Simulation summary

We ran DD-PBE0 on HSE06 geometries on antisite carbon on the silicon sublattice adjacent to a substitutional vanadium impurity at the silicon site in 4H-silicon carbide (4H polytype, charge -1, spin 1, on the quasi-cubic site of Si and the quasi-cubic site of Si, about C1 symmetry, nucleus: Si with 4 C at 1.85 to 1.90 Å, 3.03 Å from the atom with the most spin) (remark: the isotropic part lacks core polarization) and found that its isotropic ²⁹Si hyperfine parameter A$_{iso}$ is -18.2 MHz and its anisotropic ²⁹Si hyperfine constant b (A∥ = a + 2b) is -0.79 MHz.

We ran DD-PBE0 on HSE06 geometries on a substitutional gallium impurity adjacent to a substitutional tellurium impurity (Ga$_{Si}$–Te$_{Si}$) in silicon-I (charge 0, spin 1/2, about C3v symmetry, nucleus: Si with 4 Si at 2.36 Å, 4.48 Å from the atom with the most spin, mean of 3 alike, the higher in isotropic coupling's size of 2 such) (remark: the cell is far too small for this state; sensitive to the k-mesh; the isotropic part lacks core polarization) and found that its isotropic ²⁹Si hyperfine parameter A$_{iso}$ is -22.9 MHz and its anisotropic ²⁹Si hyperfine constant b (A∥ = a + 2b) is 0.06 MHz.